First-principles data

crystal; method; remark; result
P42/mnm GeO2(110) on P-4m2 InGaP2(100) [zincblende (110)]; r2SCAN+rVV10 with HSE06 band edges; -; "valence offset (film less substrate) -2.07 eV; conduction offset (film less substrate) -0.0967 eV"
Fm-3m Pt(111) on Pnma ThSe2(001), fit 2; r2SCAN+rVV10 with HSE06 band edges; this method failed a lab check: a barrier's change between two metals on one substrate; "electron barrier 0.492 eV; hole barrier 0.559 eV"
C2/c BiVO4(010) on I41/a CaMoO4(001); r2SCAN+rVV10; -; "work of separation 1.32 J/m²; shortest distance across 2.44 Å; interface dipole 0.358 eV"
SrZn2P2 (0001) [P-3m1]/GaAs (111)B [F-43m]; r2SCAN+rVV10; -; "work of separation 1.08 J/m²; shortest distance across 2.44 Å; interface dipole -0.183 eV"
SrSnO3/PbSnO3 heterostructure on a (001) SrHfO3 substrate; a dielectric-dependent hybrid + spin-orbit coupling; this method failed a lab check: barrier for electrons; electron barrier from the first layer into the second 0.0758 eV
PdAs2 (110) [Pa-3]/NaInSe2 (10-14) [R-3m]; r2SCAN+rVV10; this method failed a lab check: work of separation; work of separation 0.586 J/m²
NaErS2 (10-14) [R-3m]/SnO2 (100) [P42/mnm]; r2SCAN+rVV10; -; "work of separation 0.641 J/m²; shortest distance across 2.32 Å; interface dipole -1.00 eV"
AlAs/In0.4375Ga0.5625As0.5P0.5 on AlAs(001); HSE06 + spin-orbit coupling; -; "electron barrier from the first layer into the second -0.233 eV; hole barrier from the first layer into the second -0.414 eV; calculated first layer's gap 1.99 eV; calculated second layer's gap 1.35 eV"
RbCaF3 (100) [Pm-3m]/GaSe (0001) [P63/mmc]; r2SCAN+rVV10; -; "work of separation 0.253 J/m²; shortest distance across 3.14 Å; interface dipole -0.207 eV"
Zn0.75Cd0.25S0.1875Se0.125Te0.6875/Zn0.75Cd0.25S0.625Se0.375 on Zn0.6875Cd0.3125Se(001); HSE06 + spin-orbit coupling; -; "electron barrier from the first layer into the second -0.304 eV; hole barrier from the first layer into the second 1.02 eV; calculated first layer's gap 1.53 eV; calculated second layer's gap 2.25 eV"
TiN (100) [Fm-3m]/TiS2 (0001) [P-3m1]; r2SCAN+rVV10; -; "shortest distance across 2.56 Å; interface dipole -3.08 eV"
AgScSe2 (10-10) [P-3m1]/AlGaN2 (110) [Pmc21] [wurtzite (10-10)]; r2SCAN+rVV10; -; "work of separation 0.964 J/m²; shortest distance across 1.93 Å; interface dipole 1.05 eV"